First-principles data

## alpha-ZnP2O6 (space group C2/c, No. 15)
r2SCAN shifted to the HSE06 gap results
refractive index at 5° from [001] at a wavelength of 589 nm: 1.63
refractive index for 589 nm light polarised parallel to the b-axis: 1.66
n(589 nm) nearly ⊥ bc: 1.67
measured: ZnP2O6 (amorphous): refractive index 1.526 (at 546.1 nm)

## BaCa6V4O17 (barium calcium vanadium oxide) (space group R-3m, No. 166)
r2SCAN shifted to the HSE06 gap results
refractive index for 589 nm light polarised normal to the c axis: 2.00
index of refraction for c-polarized light (589 nm): 1.94

## C4H12N2O10Se2V2 (space group P21/c, No. 14)
r2SCAN+rVV10 shifted to the HSE06 gap results
refractive index for 589 nm light polarised parallel to the b-axis: 1.86
refractive index at 37° from [001] at a wavelength of 589 nm: 1.96
refractive index at 589 nm in a direction 10° from the a axis: 2.10

## CaAtF (space group P4/nmm, No. 129)
r2SCAN+rVV10 shifted to the HSE06 gap results
refractive index for 589 nm light polarised normal to the c axis: 2.18
index of refraction for c-polarized light (589 nm): 2.03